Calculated properties

- slab model of the orthorhombic Pca21 ZrO2 (111) surface (free-standing, 3 cation layers), c-axis polarization, substitution of 2 F for one O on both sides of the slab (4 per side, cell area 46 Å²): r²SCAN+rVV10 (remark: not checked against measurements; it may have no barrier to the lower form; only metastable) layer-averaged bond length for cation layer 1 (layer 1 at the positive polar face) 2.104 angstrom, layer-averaged bond length for cation layer 2 (layer 1 at the positive polar face) 2.138 angstrom, layer-averaged bond length for cation layer 3 (layer 1 at the positive polar face) 2.103 angstrom
- m-Hf0.5Zr0.5O2 (011) slab in vacuum (P21/c, 10 cation layers), bare, with alternating planes of hafnium and zirconium: r²SCAN+rVV10 (remark: not checked against measurements) layer-averaged bond length for cation layer 1 (layer 1 outermost, both faces averaged) 2.070 angstrom, layer-averaged bond length for cation layer 2 (layer 1 outermost, both faces averaged) 2.128 angstrom, layer-averaged bond length for cation layer 3 (layer 1 outermost, both faces averaged) 2.131 angstrom, layer-averaged bond length for cation layer 4 (layer 1 outermost, both faces averaged) 2.136 angstrom, layer-averaged bond length for cation layer 5 (layer 1 outermost, both faces averaged) 2.134 angstrom
- unsupported (-201) nanosheet of 6 cation layers taken from the θ polymorph of Al2O3 (C2/m), indices based on a 11.8 × 2.9 × 5.6 Å unit cell, bare surfaces: r²SCAN+rVV10 (remark: not checked against measurements) layer-averaged bond length for cation layer 1 (layer 1 outermost, both faces averaged) 1.829 angstrom, layer-averaged bond length for cation layer 2 (layer 1 outermost, both faces averaged) 1.836 angstrom, layer-averaged bond length for cation layer 3 (layer 1 outermost, both faces averaged) 1.850 angstrom
- slab model of the orthorhombic Pca21 HfO2 (011) surface (free-standing, 8 cation layers), polar axis along c, 3 HCl adsorbed on each surface per 37 Å² cell: r²SCAN+rVV10 (remark: not checked against measurements; it may have no barrier to the lower form; only metastable) layer-averaged bond length for cation layer 1 (layer 1 at the positive polar face) 2.199 angstrom, layer-averaged bond length for cation layer 2 (layer 1 at the positive polar face) 2.148 angstrom, layer-averaged bond length for cation layer 3 (layer 1 at the positive polar face) 2.121 angstrom, layer-averaged bond length for cation layer 4 (layer 1 at the positive polar face) 2.116 angstrom, layer-averaged bond length for cation layer 5 (layer 1 at the positive polar face) 2.117 angstrom, layer-averaged bond length for cation layer 6 (layer 1 at the positive polar face) 2.122 angstrom
- 4-cation-layer rutile (P42/mnm) TiO2(110) slab in vacuum, 2×1 supercell, 1 H2O adsorbed on each surface per 38 Å² cell: r²SCAN+rVV10 (remark: not checked against measurements) layer-averaged bond length for cation layer 1 (layer 1 outermost, both faces averaged) 1.930 angstrom, layer-averaged bond length for cation layer 2 (layer 1 outermost, both faces averaged) 1.942 angstrom
- a free-standing (11-20) film of 10 cation layers cut from wurtzite (P63mc) AlN, with 1 NH3 taken up on each face per 27 Å² cell: r²SCAN+rVV10 (remark: not checked against measurements) layer-averaged bond length for cation layer 1 (layer 1 outermost, both faces averaged) 1.842 angstrom, layer-averaged bond length for cation layer 2 (layer 1 outermost, both faces averaged) 1.882 angstrom, layer-averaged bond length for cation layer 3 (layer 1 outermost, both faces averaged) 1.891 angstrom, layer-averaged bond length for cation layer 4 (layer 1 outermost, both faces averaged) 1.888 angstrom, layer-averaged bond length for cation layer 5 (layer 1 outermost, both faces averaged) 1.888 angstrom